Sr2Ge3Al (P-6m2) / r²SCAN+SOC (remark: doubtful) / density of states within about 0.2 eV of the Fermi energy: 0.408 states/eV per atom
ordered SrSe<sub>0.8</sub>Te<sub>0.2</sub> (I4/m) / DFT-PBEsol / formation energy: -2.00 eV/atom
alpha-Ta2C (P-3m1) / DFT-r2SCAN / lattice constant a: 3.111 Å / unit cell dimension c: 4.942 Å / calculated density: 14.99 g/cc / average nearest-neighbor distance: 2.189 Å [experiment: a = 3.104, c = 4.941 Å (Mo2C type, pseudohexagonal), density = 15.1 g/cm³ (298 K)]
MgTiAuZn (F-43m) / PBEsol+DMFT / computed energy gap: 0.00 eV